DFT results

* amorphous Si3N4 with 4.3 NH2 and 4.3 NH per nm², tricarbonyl(trimethylenemethane)ruthenium adsorbed on a full inhibitor layer of dichlorodimethylsilane (bound by SiMe2Cl2 + H* → SiC2H6Cl* + HCl; 2.6 per nm²), 1.16 nm² cell: rev-vdW-DF2//r²SCAN+rVV10 (remark: not checked against measurements; one patch of a glass that a learned potential made; the slab has a lower form) molecular adsorption energy (negative if bound) -0.49 eV
* methyl-terminated amorphous SiO2 with residual OH (2.8 Si-CH3 and 1.4 OH per nm²), a model of SiOCH, bis(acetylacetonato)dicarbonylruthenium adsorbed on a full inhibitor layer of (dimethylamino)trimethylsilane (bound by SiMe3(NMe2) + H* → SiC3H9* + C2H7N; 0.7 per nm²), 1.45 nm² cell: ωB97M-V//r²SCAN+rVV10 (remark: not checked against measurements; one patch of a glass that a learned potential made; the slab may have a lower form) molecular adsorption energy (negative if bound) -1.05 eV
* bare Ru(0001), RuO4 adsorbed on a full inhibitor layer of isopropanol (bound by iPrOH → C3H7O* + ½ H2; 3.8 per nm²), 1.57 nm² cell: optB88-vdW//r²SCAN+rVV10 (remark: not checked against measurements; the inhibitors move aside, over an unknown barrier) molecular adsorption energy (negative if bound) -4.17 eV
* pristine W(110), tetrakis(tert-butoxo)hafnium adsorbed on a full inhibitor layer of (dimethylamino)trimethylsilane (bound by SiMe3(NMe2) → SiC5H14N* + ½ H2; 2.0 per nm²), 1.48 nm² cell: r²SCAN+rVV10 (remark: not checked against measurements) molecular adsorption energy (negative if bound) -0.78 eV